First-principles data

ωB97M-V with measured sublimation enthalpies gives the reaction Pt(CH3)2(CO)2(g) + 7/2 O2(g) → Pt(s) + 2 CO2(g) + 2 CO(g) + 3 H2O(g) (remark: this method missed its lab check) a ΔH_r at 298 K of -15.54 eV.